First-principles data

In2BiSb (P-4m2, tetragonal)
functional: r²SCAN+rVV10
solar-weighted absorptance of an optically thick sample: 57 %
visible light transmittance of a 10 nm film: 35 %
bandwidth of hyperbolic dispersion: 0.00 eV
mean imaginary dielectric constant ε₂ due to interband transitions at wavelengths of 800 to 2500 nm: 10